When P2Te2O9 [Cc, no. 9] is calculated with r2SCAN (remark: signs depend on the cell's orientation), the piezoelectric charge coefficient d31 is -1.1 pC/N, the piezoelectric charge coefficient d32 is -4.3 pC/N, the piezoelectric charge coefficient d33 is 6.2 pC/N and the piezoelectric charge coefficient d35 is -3.9 pC/N.

When sulvanite NbCu3Te4 is calculated with r2SCAN+rVV10 and r2SCAN (remark: signs depend on the cell's orientation), the piezoelectric charge coefficient d14 is -3.9 pC/N.

We ran r2SCAN on AlAs3O9 [Cc, no. 9] (remark: signs depend on the cell's orientation) and found that its piezoelectric charge coefficient d11 is -0.5 pC/N, its piezoelectric charge coefficient d12 is 1.0 pC/N, its piezoelectric charge coefficient d13 is -0.2 pC/N, its piezoelectric charge coefficient d15 is -0.3 pC/N, its piezoelectric charge coefficient d24 is -3.0 pC/N and its piezoelectric charge coefficient d26 is 1.2 pC/N.

We ran r2SCAN and HSE06 on GaRuSbO6 [P42nm] (remark: signs depend on the cell's orientation) and found that its piezoelectric charge coefficient d15 is 1.1 pC/N, its piezoelectric charge coefficient d31 is 0.1 pC/N and its piezoelectric charge coefficient d33 is 0.1 pC/N.

When LaYO4 [Cm, no. 8] is calculated with r2SCAN (remark: signs depend on the cell's orientation), the piezoelectric charge coefficient d31 is 0.6 pC/N, the piezoelectric charge coefficient d32 is 1.0 pC/N, the piezoelectric charge coefficient d33 is -1.5 pC/N and the piezoelectric charge coefficient d35 is -1.4 pC/N.

When BaV3B4O12 [P1, no. 1] is calculated with PBEsol+U (remark: signs depend on the cell's orientation), the piezoelectric charge coefficient d21 is 0.1 pC/N, the piezoelectric charge coefficient d22 is 2.3 pC/N, the piezoelectric charge coefficient d23 is -3.1 pC/N, the piezoelectric charge coefficient d24 is -3.1 pC/N, the piezoelectric charge coefficient d25 is 1.6 pC/N and the piezoelectric charge coefficient d26 is 3.8 pC/N.

We ran r2SCAN+U and HSE06 on CrAlNiO4 [P4122, no. 91] (remark: signs depend on the cell's orientation) and found that its piezoelectric charge coefficient d14 is 0.2 pC/N.

When ordered Sn0.25Ge0.75S [Pm, no. 6] is calculated with r2SCAN+rVV10 and r2SCAN (remark: signs depend on the cell's orientation), the piezoelectric charge coefficient d11 is 10.3 pC/N, the piezoelectric charge coefficient d12 is -1.8 pC/N, the piezoelectric charge coefficient d13 is -2.0 pC/N, the piezoelectric charge coefficient d15 is 3.7 pC/N, the piezoelectric charge coefficient d24 is 1.3 pC/N and the piezoelectric charge coefficient d26 is 6.8 pC/N.

When MnZnS2 [P3m1, no. 156] is calculated with r2SCAN and HSE06 (remark: signs depend on the cell's orientation), the piezoelectric charge coefficient d15 is 5.8 pC/N, the piezoelectric charge coefficient d22 is -1.0 pC/N, the piezoelectric charge coefficient d31 is 1.7 pC/N and the piezoelectric charge coefficient d33 is -2.8 pC/N.

We ran r2SCAN on RhBiSe [P213, no. 198] (remark: signs depend on the cell's orientation) and found that its piezoelectric charge coefficient d14 is -3.7 pC/N.

We ran r2SCAN and HSE06 on Eu7Cl2F12 [P-6] (remark: signs depend on the cell's orientation) and found that its piezoelectric charge coefficient d11 is 3.5 pC/N and its piezoelectric charge coefficient d22 is 2.2 pC/N.

We ran PBEsol+U on MnFeTi2O6 [P1] (remark: signs depend on the cell's orientation) and found that its piezoelectric charge coefficient d21 is 0.0 pC/N, its piezoelectric charge coefficient d22 is -0.5 pC/N, its piezoelectric charge coefficient d23 is 0.4 pC/N, its piezoelectric charge coefficient d24 is -2.6 pC/N, its piezoelectric charge coefficient d25 is -2.6 pC/N and its piezoelectric charge coefficient d26 is -2.7 pC/N.

We ran r2SCAN+U and HSE06 on CoCaTeO6 [C2, no. 5] (remark: signs depend on the cell's orientation) and found that its piezoelectric charge coefficient d34 is 1.2 pC/N and its piezoelectric charge coefficient d36 is 0.4 pC/N.

We ran r2SCAN on In2Li2SiS6 [Cc, no. 9] (remark: signs depend on the cell's orientation) and found that its piezoelectric charge coefficient d11 is 4.6 pC/N, its piezoelectric charge coefficient d12 is -2.7 pC/N, its piezoelectric charge coefficient d13 is -1.3 pC/N, its piezoelectric charge coefficient d15 is 4.8 pC/N, its piezoelectric charge coefficient d24 is 8.5 pC/N and its piezoelectric charge coefficient d26 is -7.4 pC/N.

When SrLaMgRuO6 [Pc] is calculated with r2SCAN and HSE06 (remark: signs depend on the cell's orientation), the piezoelectric charge coefficient d11 is -0.9 pC/N, the piezoelectric charge coefficient d12 is 0.0 pC/N, the piezoelectric charge coefficient d13 is 0.3 pC/N, the piezoelectric charge coefficient d15 is -2.8 pC/N, the piezoelectric charge coefficient d24 is 2.0 pC/N and the piezoelectric charge coefficient d26 is -1.0 pC/N.

When Li3AsO4 [Pmn21] is calculated with r2SCAN (remark: signs depend on the cell's orientation), the piezoelectric charge coefficient d15 is 5.1 pC/N, the piezoelectric charge coefficient d24 is 6.0 pC/N, the piezoelectric charge coefficient d31 is 3.7 pC/N, the piezoelectric charge coefficient d32 is 3.3 pC/N and the piezoelectric charge coefficient d33 is -7.6 pC/N.